First-principles data

1. Cu2HgSn2O4 (space group C2/m, #12): r²SCAN+rVV10 atomic volume 13.3 A^3/atom
2. Cr5Mn4FeH10(111) slab (space group P4/m, #83): DFT (r2SCAN) surface energy per unit area 1.51 J/m2
3. CsLaFe12O20 (space group F23, #196): hybrid DFT (HSE06) max. atomic moment 3.67 μ_B, volume magnetization μ_0M 0.00 T, energy of the lowest non-ferromagnetic order relative to the ferromagnetic state -297 meV per magnetic atom
4. Ba2HfNb4O9 (space group P4/mmm, #123): DFT (r2SCAN) elastic shear modulus 116 GPa, tensile modulus 290 GPa
5. CsAgBr2 (space group Cmcm), (010) surface: DFT (r2SCAN) surface energy per unit area 0.11 J/m2
6. Sr7Al2Ti4V2As2O17 (space group I4/mmm, #139), double counting: following, bands: pbesol, kelvin: 600: PBEsol+DMFT at 600 K, paramagnetic DMFT spectral gap in the paramagnetic state 0.0 eV, DMFT persistent local moment 0.87 μ_B, instantaneous local moment from dynamical mean-field theory 2.07 μ_B
7. TaW2N5 (space group Pca21, #29): DFT (r2SCAN) formation energy -0.73 eV/atom
8. NbVSe6 (space group Pm, #6): r²SCAN+rVV10 atomic volume 21.0 A^3/atom
9. Mn4NH3 (space group Pm-3m, #221), double counting: fixed, bands: pbesol, kelvin: 600: PBEsol+DMFT at 600 K with a fixed double counting, paramagnetic DMFT spectral gap in the paramagnetic state 0.0 eV, largest PM-state long-lived site magnetic moment along one axis calculated with DMFT 3.25 μ_B, max. local √⟨m_z²⟩ (DMFT) 3.47 μ_B
10. BaLaO2 (space group P-6m2, #187): DFT (r2SCAN) atomic volume 18.9 A^3/atom
11. Cd2BiBr (space group I-42d, #122), nonmagnetic calculation: r²SCAN+rVV10 calculated energy band gap 0.00 eV
12. aluminum oxide (Al2O3) (space group P61, #169), (11-20) facet: DFT (r2SCAN) surface energy per unit area 1.59 J/m2; vs experiment: Al2O3 (phase not stated): mean surface energy 0.905 J/m² (polycrystal)